Computed values

SiO2 (P6322), +2.4% biaxial strain in the (0001) plane by DFT (PBE) -> calculated electronic band gap 5.4 eV; vs lab value: unstrained SiO2 (amorphous, fused silica): band gap 9.0 eV (298 K)
Mo2SSe2Te (P3m1, #156), +2.25% shear, axes [11-20] and [0001] by MACE-MPA-0+D3(BJ) (machine-learned potential) -> lowest optical phonon frequency at Γ (imaginary shown as negative) 17.27 cm^-1
CoFe2Pt (Pmm2, #25) by EAM (force field) -> lowest optical phonon frequency at Γ (imaginary shown as negative) 70.70 cm^-1
PtS2Se2Sn (P3m1, #156) by rev-vdW-DF2 -> a-axis length 3.722 angstrom, cell length c 11.04 angstrom, density 6.721 g/cm3, average distance from each atom to its closest neighbor 2.558 angstrom, min. Sn–1NN distance 2.619 angstrom, longest Sn–neighbour distance in the first coordination sphere 2.698 angstrom
Li6NbAsO8 (P2), +3% uniaxial strain along [010], other dimensions held by PET-MAD-S 1.6+D3(BJ) (machine-learned potential) -> strain energy per atom 4.562 meV atom⁻¹, uniaxial stress (+ tensile, − compressive) 5.362 GPa
KO2Sc (R-3m, #166), -1.6% (0001) biaxial strain by DFT (PBE) -> εzz (z normal to the (0001) plane) 0.610 %
YInGaN3 (C2/m), at 6 GPa by MACE-MPA-0 (machine-learned potential) -> average volume per atom 12 Å³/atom
MoS2Se2Ta (P3m1, #156) by r2SCAN+rVV10 (remark: doubtful: it includes the strain energy of another functional's geometry) -> formation energy from the elements -1.0 eV/atom
Si4TiZr (C2/m, #12), +1% biaxial (010) strain at constant perpendicular cell length by DFT (PBEsol) -> density of states within about 0.4 eV of the Fermi energy 0.297 states/eV per atom, strain energy per atom 2.904 meV atom⁻¹, average in-plane normal stress (+ tensile, − compressive) 3.013 GPa
double perovskite AgAsCl6Cs2, +1.2% uniaxial strain parallel to [001] by DFT (PBEsol) -> calculated Eg (direct) 2.205 eV
Co3Sc2Si5 (C2/c, #15) by DFT (PBE) -> average volume per atom 14 Å³/atom
Nb2O10TaV (Pm, #6) by HSE06 hybrid DFT -> calculated electronic band gap 3.0 eV
MgZn2O3 (Cm), -1% biaxial strain in the (010) plane by MACE-MPA-0+D3(BJ) (machine-learned potential) -> strain energy per atom 1.282 meV atom⁻¹, average in-plane normal stress (+ tensile, − compressive) -1.676 GPa
CdMg2O6Zn3 (P3m1, #156), +2.4% biaxial (11-20) strain at constant perpendicular cell length by HSE03 -> calculated Eg (direct) 2.464 eV
N2OSiSn (Cc, #9) by DFT (PBE) -> average volume per atom 15 Å³/atom
Ge2InSbTe5 (P-3m1), +2.4% biaxial strain in the (0001) plane by rev-vdW-DF2 -> εzz (z normal to the (0001) plane) -2.603 %